We ran DFT-PBEsol on Ag2ZnTiS2Te2 in Fmm2 and found that its volume is 24.8 A^3/atom.